Computed values

According to scalar-relativistic MP2, an isolated neutral Zn–Bi atom pair (lowest electronic state found, head-on collision, by centre-of-mass energy) (remark: not checked against measurements) has an apsis of the collision at 300 eV of 0.925 angstrom. According to scalar-relativistic PBE0, an isolated pair of neutral Sb and I atoms (lowest electronic state found, head-on collision, by centre-of-mass energy) (remark: not checked against measurements) has an apsis of the collision at 1 eV of 2.126 angstrom, an apsis of the collision at 3 eV of 2.034 angstrom, an apsis of the collision at 10 eV of 1.844 angstrom, an apsis of the collision at 30 eV of 1.595 angstrom, an apsis of the collision at 100 eV of 1.281 angstrom and an apsis of the collision at 300 eV of 1.012 angstrom. At the scalar-relativistic Hartree-Fock level, an isolated pair of neutral Be and Al atoms (lowest electronic state found, head-on collision, by centre-of-mass energy) (remark: not checked against measurements) shows an apsis of the collision at 1 eV of 1.839 angstrom, an apsis of the collision at 3 eV of 1.595 angstrom, an apsis of the collision at 10 eV of 1.272 angstrom, an apsis of the collision at 30 eV of 0.915 angstrom, an apsis of the collision at 100 eV of 0.617 angstrom and an apsis of the collision at 300 eV of 0.4165 angstrom. At the scalar-relativistic LDA level, an isolated neutral Na–Xe atom pair (lowest electronic state found, head-on collision, by centre-of-mass energy) (remark: not checked against measurements; the basis may hold a barely bound electron too tightly) shows an apsis of the collision at 3000 eV of 0.3492 angstrom.